First-principles data

Crystal	Symmetry	Case	Theory	Remark	Energy of substitution [eV]
NiAl2O4	#141	point defect Pd_Al, 1 in 8	DFT (PBEsol)	-	6.65
VRh6Al	#123	point defect Au_Rh (site 2 of 2), 1 in 24	AM05	doubtful: it includes the strain energy of another functional's geometry	0.41
M'-YTaO4	#13	point defect Sn_Y, 1 in 4	r2SCAN meta-GGA	-	7.59
GeSiCSn	#24	point defect N_C, 1 in 8	N12	doubtful: it includes the strain energy of another functional's geometry	-0.72